Computed values

Task: estimate the PBEsol ΔSCF on r2SCAN+rVV10 geometries result for a surface O atom (bonded to H and Zr, and to Mg of the adsorbate; 0.5 Å above the adsorbate-free surface's top heavy atom) beside intact adsorbed MgCp2 on hydroxylated (-111) surface of monoclinic ZrO2 with 4.5 bridging OH groups per nm² (θ = 0.75 nm⁻²) (remark: its lab check passed, but had no case like this; partly dissociated, with a bond stretched by over 18%; a bond of the surface opens).
Answer: O 1s BE (vs. E_vac of the adsorbate-free surface, one-point calibration to experiment) 536.13 eV and O 1s binding energy shift relative to the substrate peak 1.30 eV

Q: What does HSE06 ΔSCF on r2SCAN+rVV10 geometries give for an O atom (in CH3O; bonded to C, and to 3 Zn of the surface) of the adsorbed product of the step OH* + MeOH → OMe* + H2O on hydroxylated wurtzite ZnO(0001), with 5.6 bridging OH per nm² (coverage 0.92 per nm²) (remark: the slab has an unscreened polarization field; the slab's own field lowers the top's lines by roughly 0.2 eV against the substrate's; the product may have lower forms)?
A: The O 1s BE (vs. E_vac of the adsorbate-free surface, one-point calibration to experiment) is 534.30 eV and the O 1s binding energy shift relative to the substrate peak is 1.19 eV.

Q: What does PBEsol ΔSCF on r2SCAN+rVV10 geometries give for a surface O atom (bonded to 2 H and Ga; donating 2 H bonds to O; 0.1 Å below the adsorbate-free surface's top heavy atom) beside the adsorbed product of the step O-H* + Si2Cl6 → O-Si(SiCl3)Cl2* + HCl (SiCl3 = trichlorosilyl) on OH-terminated GaN(0001) with H2O replacing OH on one in four of the top Ga atoms (θ = 0.95 nm⁻²) (remark: its lab check passed, but had no case like this; the slab has an unscreened polarization field; the surface is metastable, as it has a lower form; the slab's own field lowers the top's lines by roughly 0.2 eV against the substrate's; the product may have lower forms)?
A: The O 1s BE (vs. E_vac of the adsorbate-free surface, one-point calibration to experiment) is 537.90 eV.

Task: estimate the PBEsol ΔSCF on r2SCAN+rVV10 geometries result for an O atom (bonded to H and C, and to Hf of the surface; donating an H bond to Cl) of intact adsorbed MeOH on chlorinated monoclinic HfO2(-111), with 2.3 terminal Cl and 6.9 bridging Cl per nm² (coverage 0.76 per nm²) (remark: its lab check passed, but had no case like this).
Answer: O 1s BE (vs. E_vac of the adsorbate-free surface, one-point calibration to experiment) 538.92 eV and O 1s binding energy shift relative to the substrate peak 1.86 eV

Q: What does HSE06 ΔSCF on r2SCAN+rVV10 geometries give for an O atom (in CH2O2; bonded to C, and to Si of the surface) of reacted HCOOH (inserted into a surface Si-Si bond) on Si(100)-(2×1), with one NH2 and one H on each dimer, and every NH2 on the same side of the row (coverage 0.85 per nm²) (remark: other products may be lower)?
A: The O 1s BE (vs. E_vac of the adsorbate-free surface, one-point calibration to experiment) is 535.88 eV.

Task: estimate the HSE06 ΔSCF on r2SCAN+rVV10 geometries result for a surface O atom (bonded to H and 2 Ti; 1.4 Å below the adsorbate-free surface's top heavy atom) beside intact adsorbed Hf(NMe2)4 on hydroxylated (001) surface of anatase TiO2 with 4.7 terminal OH groups per nm² (θ = 0.78 nm⁻²) (remark: its lab check passed, but had no case like this; the real surface's full reconstruction is left out; at best metastable, as a reacted form is lower).
Answer: O 1s BE (vs. E_vac of the adsorbate-free surface, one-point calibration to experiment) 536.66 eV and O 1s binding energy shift relative to the substrate peak 0.91 eV

Task: estimate the HSE06 ΔSCF on r2SCAN+rVV10 geometries result for a surface O atom (bonded to 3 Al; 1.3 Å below the adsorbate-free surface's top heavy atom) beside intact adsorbed MeOH on bare amorphous Al2O3 (coverage 0.90 per nm²) (remark: one small patch, and a learned potential made the glass; at best metastable, as a reacted form is lower).
Answer: O 1s BE (vs. E_vac of the adsorbate-free surface, one-point calibration to experiment) 537.39 eV and O 1s binding energy shift relative to the substrate peak 0.56 eV

Task: estimate the HSE06 ΔSCF on r2SCAN+rVV10 geometries result for an O atom (in CHO2; bonded to C, and to Ga of the surface; accepting an H bond from O) of reacted HCOOH (split into CHO2 (on Ga) and H (on O)) on hydroxyl-covered β-Ga2O3(010) slab with 5.8 terminal and 5.8 bridging OH per nm² of surface (θ = 0.73 nm⁻²) (remark: its lab check passed, but had no case like this; other products may be lower).
Answer: O 1s BE (vs. E_vac of the adsorbate-free surface, one-point calibration to experiment) 537.16 eV and O 1s binding energy shift relative to the substrate peak 1.40 eV

Task: estimate the HSE06 ΔSCF on r2SCAN+rVV10 geometries result for a surface O atom (bonded to 3 In, and to Hf of the adsorbate; 0.7 Å below the adsorbate-free surface's top heavy atom; one of 2 alike) beside reacted HfCl4 (split into Cl3Hf (on In and O) and Cl (on In)) on hydroxylated bixbyite In2O3(111) surface with 3.4 bridging OH groups per nm² (θ = 0.56 nm⁻²) (remark: its lab check passed, but had no case like this; other products may be lower).
Answer: O 1s BE (vs. E_vac of the adsorbate-free surface, one-point calibration to experiment) 534.26 eV and O 1s binding energy shift relative to the substrate peak 0.43 eV

Task: estimate the r2SCAN ΔSCF on r2SCAN+rVV10 geometries result for a surface O atom (bonded to H and Al, and to Hf of the adsorbate; donating an H bond to O; 0.1 Å above the adsorbate-free surface's top heavy atom) beside intact adsorbed Hf(NMe2)4 on AlN(10-10) with one OH on each surface Al atom and one H on each surface N atom (θ = 1.08 nm⁻²) (remark: its lab check passed, but had no case like this; the surface is metastable, as it has a lower form; at best metastable, as a reacted form is lower).
Answer: O 1s BE (vs. E_vac of the adsorbate-free surface, one-point calibration to experiment) 536.33 eV

Task: estimate the HSE06 ΔSCF on r2SCAN+rVV10 geometries result for an O atom (in H2IO3Si; bonded to H and O; accepting an H bond from O, donating an H bond to O) of the adsorbed product of the step O-SiH2I* + O3 → O-SiHI(OOOH)* (earlier: SiH2I2 binds at O-H and loses I as HI) on hydroxylated α-cristobalite SiO2(101) (single silanols, 4.9 OH/nm²) (θ = 0.61 nm⁻²) (remark: its lab check passed, but had no case like this; the product may have lower forms).
Answer: O 1s BE (vs. E_vac of the adsorbate-free surface, one-point calibration to experiment) 539.86 eV and O 1s binding energy shift relative to the substrate peak 1.91 eV

Task: estimate the r2SCAN ΔSCF on r2SCAN+rVV10 geometries result for an O atom (in Cl2OW; bonded to W, and to Si and Co of the surface) of reacted WOCl4 (split into Cl2OW (on Co and Si), Cl (on Si) and Cl (on Co and Si)) on clean CoSi2(111) surface with Si–Co–Si trilayer termination (θ = 0.91 nm⁻²) (remark: its lab check passed, but had no case like this; other products may be lower).
Answer: O 1s core-level binding energy (CLBE, Fermi-level reference, aligned to one measured peak) 530.78 eV

Q: What does HSE06 ΔSCF on r2SCAN+rVV10 geometries give for an O atom (bonded to As and Ga of the surface) of adsorbed atomic O on bare In0.5Ga0.5As(110) (coverage 0.69 per nm²) (remark: its lab check passed, but had no case like this; the alloy is an ordered stand-in; a bond of the surface opens)?
A: The O 1s BE (vs. E_vac of the adsorbate-free surface, one-point calibration to experiment) is 534.63 eV.

Q: What does r2SCAN ΔSCF on r2SCAN+rVV10 geometries give for a surface O atom (bonded to H and 3 Y; 0.6 Å below the adsorbate-free surface's top heavy atom) beside reacted EtSH (split into C2H5S (on Y) and H (on O)) on hydroxylated bixbyite Y2O3(111), with 3.1 bridging OH per nm² (coverage 0.52 per nm²) (remark: its lab check passed, but had no case like this; other products may be lower)?
A: The O 1s BE (vs. E_vac of the adsorbate-free surface, one-point calibration to experiment) is 535.73 eV, the O 1s binding energy shift relative to the substrate peak is 2.83 eV, the ΔBE_initial(O 1s) vs. substrate peak is 1.55 eV and the relaxation contribution to the O 1s chemical shift with respect to the substrate peak is 1.28 eV.

Q: What does r2SCAN ΔSCF on r2SCAN+rVV10 geometries give for an O atom (in CHO2; bonded to C; accepting an H bond from O) of reacted HCOOH (split into CHO2 (on La) and H (on O)) on hexagonal La2O3(0001) hydroxylated to 10.0 OH groups/nm² (θ = 0.83 nm⁻²) (remark: its lab check passed, but had no case like this; one of several forms of this termination; the surface is metastable, as it has a lower form; other products may be lower; a little less sure, as it converged slowly)?
A: The O 1s BE (vs. E_vac of the adsorbate-free surface, one-point calibration to experiment) is 535.15 eV.

Q: What does RPBE ΔSCF on r2SCAN+rVV10 geometries give for an O atom (bonded to C and Si, and to Cu of the surface; one of 2 alike) of intact adsorbed SiMe2(OMe)2 on adsorbate-free Cu(111) (θ = 1.14 nm⁻²) (remark: its lab check passed, but had no case like this; the hole is probably overscreened in this small cell)?
A: The O 1s core-level binding energy (CLBE, Fermi-level reference, aligned to one measured peak) is 532.80 eV.